DFT results

LDA predicts that the (10-10) surface of SnGe (space group P63mc) (11.2 Å film, hydrogen-capped) has a calculated energy gap of 0.33 eV. PBE predicts that the (110) surface of LaB6 (space group Pm-3m) (11.8 Å film) has a calculated energy gap of 0.00 eV. HSEsol predicts that the (11-20) surface of MgZnTe2 (space group R3m) (6.6 Å film) has a calculated energy gap of 2.54 eV. PBEsol gives the (100) face of alpha-TiPt (t_film = 9.3 Å) a calculated energy gap of 0.00 eV.